Ni2ZnIn [Fm-3m] by DFT (r2SCAN) → Ni 3d orbital occupancy per atom 9.0, nickel 3d band centre (filled states only, Fermi level at zero) -1.76 eV, Zn 3d orbital occupancy per atom 10, zinc 3d band centre (filled states only, Fermi level at zero) -7.50 eV, In 5s orbital occupancy per atom 1.3, indium 5s band centre (filled states only, Fermi level at zero) -6.84 eV
CaLa5In4 [P4/mmm] by DFT (r2SCAN) → In 5p orbital occupancy per atom 2.0, indium 5p band centre (filled states only, Fermi level at zero) -1.44 eV
La3Au3Ga [C2/m] by DFT (r2SCAN) → La 5d orbital occupancy per atom 2.2, lanthanum 5d band centre (filled states only, Fermi level at zero) -2.18 eV, La 4f orbital occupancy per atom 0.2, lanthanum 4f band centre (filled states only, Fermi level at zero) -1.97 eV, Au 5d orbital occupancy per atom 9.5, gold 5d band centre (filled states only, Fermi level at zero) -4.97 eV
Tl3MnIn3Cl8 [R-3m] by r2SCAN+U+rVV10 → Tl 6s orbital occupancy per atom 1.9, centre of gravity of the occupied Tl 6s states with respect to the top of the valence band -4.10 eV, Tl 6p orbital occupancy per atom 0.8, Mn 3d orbital occupancy per atom 5.2, centre of gravity of the occupied Mn 3d states with respect to the top of the valence band -3.53 eV, In 5s orbital occupancy per atom 1.9
C20H14MnO10 [P-1] by r2SCAN+rVV10 → Mn 3d orbital occupancy per atom 5.2, centre of gravity of the occupied Mn 3d states with respect to the top of the valence band -1.89 eV, H 1s orbital occupancy per atom 0.5, centre of gravity of the occupied H 1s states with respect to the top of the valence band -7.36 eV, C 2p orbital occupancy per atom 2.3, centre of gravity of the occupied C 2p states with respect to the top of the valence band -6.32 eV
CuAuTe4 [P2/c] by r2SCAN+rVV10 → Te 5p orbital occupancy per atom 4.2, tellurium 5p band centre (filled states only, Fermi level at zero) -3.33 eV
MnPt6Sb [P4/mmm] by DFT (r2SCAN) → Mn 3d orbital occupancy per atom 5.4, manganese 3d band centre (filled states only, Fermi level at zero) -2.91 eV, Pt 5d orbital occupancy per atom 9.0, platinum 5d band centre (filled states only, Fermi level at zero) -3.45 eV, Sb 5s orbital occupancy per atom 1.7, antimony 5s band centre (filled states only, Fermi level at zero) -10.14 eV
La2ZnAl7 [P-4m2] by DFT (r2SCAN) → Al 3p orbital occupancy per atom 2.2, aluminum 3p band centre (filled states only, Fermi level at zero) -3.40 eV
ZrCu4ZnAl2 [R-3m] by DFT (r2SCAN) → Al 3p orbital occupancy per atom 2.9, aluminum 3p band centre (filled states only, Fermi level at zero) -3.33 eV
Mg4P2O [I4/mmm] by DFT (r2SCAN) → P 3p orbital occupancy per atom 5.0, centre of gravity of the occupied P 3p states with respect to the top of the valence band -1.87 eV, O 2p orbital occupancy per atom 5.5, centre of gravity of the occupied O 2p states with respect to the top of the valence band -5.12 eV
Ca3Ac2UAs6 [C2/m] by r2SCAN+rVV10 → As 4s orbital occupancy per atom 1.6, centre of gravity of the occupied As 4s states with respect to the top of the valence band -9.38 eV, As 4p orbital occupancy per atom 4.0, centre of gravity of the occupied As 4p states with respect to the top of the valence band -1.38 eV
Zr2Pd2AgAuIn2 [P-4m2] by DFT (r2SCAN) → Zr 4d orbital occupancy per atom 3.0, zirconium 4d band centre (filled states only, Fermi level at zero) -2.47 eV, Pd 4d orbital occupancy per atom 9.3, palladium 4d band centre (filled states only, Fermi level at zero) -3.27 eV, Ag 4d orbital occupancy per atom 9.7, silver 4d band centre (filled states only, Fermi level at zero) -5.57 eV
Rb2UHfS6 [R-3m] by r2SCAN+rVV10 → Rb 4p orbital occupancy per atom 6.0, centre of gravity of the occupied Rb 4p states with respect to the top of the valence band -10.34 eV, U 6d orbital occupancy per atom 3.0, U 5f orbital occupancy per atom 2.8, centre of gravity of the occupied U 5f states with respect to the top of the valence band -1.75 eV, Hf 5d orbital occupancy per atom 2.6
C12H14O6 [C222_1] by r2SCAN+rVV10 → C 2p orbital occupancy per atom 2.6, centre of gravity of the occupied C 2p states with respect to the top of the valence band -5.21 eV, H 1s orbital occupancy per atom 0.6, centre of gravity of the occupied H 1s states with respect to the top of the valence band -5.67 eV, O 2p orbital occupancy per atom 4.5, centre of gravity of the occupied O 2p states with respect to the top of the valence band -4.65 eV
NiZnSn [P4/nmm] by DFT (r2SCAN) → Ni 3d orbital occupancy per atom 9.0, nickel 3d band centre (filled states only, Fermi level at zero) -1.90 eV, Zn 3d orbital occupancy per atom 10, zinc 3d band centre (filled states only, Fermi level at zero) -7.49 eV, Sn 5s orbital occupancy per atom 1.7, tin 5s band centre (filled states only, Fermi level at zero) -7.49 eV
GdY3S6 [P2_1/m] by DFT (r2SCAN) → Gd 5d orbital occupancy per atom 1.7, Gd 4f orbital occupancy per atom 7.1, centre of gravity of the occupied Gd 4f states with respect to the top of the valence band -4.78 eV, Y 4d orbital occupancy per atom 1.7, S 3p orbital occupancy per atom 4.8, centre of gravity of the occupied S 3p states with respect to the top of the valence band -2.17 eV
Zr2Pt2Zn3 [C2/m] by DFT (r2SCAN) → Zr 4d orbital occupancy per atom 3.3, zirconium 4d band centre (filled states only, Fermi level at zero) -2.40 eV, Pt 5d orbital occupancy per atom 9.0, platinum 5d band centre (filled states only, Fermi level at zero) -3.94 eV, Zn 3d orbital occupancy per atom 9.9, zinc 3d band centre (filled states only, Fermi level at zero) -7.46 eV
HfAg2Zn9 [R-3m] by DFT (r2SCAN) → Hf 5d orbital occupancy per atom 3.8, hafnium 5d band centre (filled states only, Fermi level at zero) -2.31 eV, Ag 4d orbital occupancy per atom 9.9, silver 4d band centre (filled states only, Fermi level at zero) -5.14 eV, Zn 3d orbital occupancy per atom 10, zinc 3d band centre (filled states only, Fermi level at zero) -8.10 eV
C5HBrClN3S [P21/c] by r2SCAN+rVV10 → S 3p orbital occupancy per atom 3.1, centre of gravity of the occupied S 3p states with respect to the top of the valence band -4.25 eV, Br 4p orbital occupancy per atom 5.0, centre of gravity of the occupied Br 4p states with respect to the top of the valence band -2.19 eV, Cl 3p orbital occupancy per atom 5.0, centre of gravity of the occupied Cl 3p states with respect to the top of the valence band -3.12 eV
Y2RhSi2 [P4/mbm] by DFT (r2SCAN) → Y 4d orbital occupancy per atom 2.2, yttrium 4d band centre (filled states only, Fermi level at zero) -2.29 eV, Rh 4d orbital occupancy per atom 8.3, rhodium 4d band centre (filled states only, Fermi level at zero) -2.46 eV, Si 3p orbital occupancy per atom 2.9, silicon 3p band centre (filled states only, Fermi level at zero) -2.85 eV
Ca2Fe12P7 [Pm] by DFT (r2SCAN) → Fe 3d orbital occupancy per atom 6.8, iron 3d band centre (filled states only, Fermi level at zero) -2.88 eV, P 3p orbital occupancy per atom 4.1, phosphorus 3p band centre (filled states only, Fermi level at zero) -4.99 eV
Ti8VSn2 [Immm] by DFT (r2SCAN) → Ti 3d orbital occupancy per atom 3.0, titanium 3d band centre (filled states only, Fermi level at zero) -1.33 eV, V 3d orbital occupancy per atom 4.0, vanadium 3d band centre (filled states only, Fermi level at zero) -1.54 eV, Sn 5s orbital occupancy per atom 1.4, tin 5s band centre (filled states only, Fermi level at zero) -8.28 eV
Pd6AuSn [C2/m] by DFT (r2SCAN) → Pd 4d orbital occupancy per atom 9.4, palladium 4d band centre (filled states only, Fermi level at zero) -2.44 eV, Au 5d orbital occupancy per atom 9.7, gold 5d band centre (filled states only, Fermi level at zero) -4.05 eV, Sn 5s orbital occupancy per atom 1.3, tin 5s band centre (filled states only, Fermi level at zero) -8.23 eV
Ba2MgCu2 [R-3m] by r2SCAN+rVV10 → Ba 5p orbital occupancy per atom 6.0, barium 5p band centre (filled states only, Fermi level at zero) -14.45 eV, Cu 3d orbital occupancy per atom 9.9, copper 3d band centre (filled states only, Fermi level at zero) -3.01 eV